| formula | symmetry | functional | bulk modulus B0 [GPa] |
|---|---|---|---|
| Zr2GaC | P63/mmc | r2SCAN | 137 |
| platinum germanide Pt4Ge | Cmmm, #65 | r2SCAN | 221 |
| Dy10TiSi9O34 | Cm, #8 | r2SCAN | 148 |
| zirconium nickel silicide Zr4Ni7Si8 | P-42m, #111 | PBEsol | 174 |
| titanium nitride Ti5N6 | P-4m2, #115 | r2SCAN | 130 |
| HfAsN | Cmcm, #63 | r2SCAN | 112 |
| LiGeO2F | Pm | r2SCAN+rVV10 | 161 |
| KAlHfSiN4 | P21/m, #11 | r2SCAN+rVV10 | 157 |
| Cs5InTa6F36 | P1 | r2SCAN | 13 |
| Ba5Ru2O9I2 | P63mc, #186 | r2SCAN+rVV10 | 37 |
| potassium barium magnesium hydride K2Ba3Mg2H12 | R-3m, #166 | r2SCAN | 29 |
| zinc beryllium oxide ZnBe3O4 | I-42m, #121 | r2SCAN | 198 |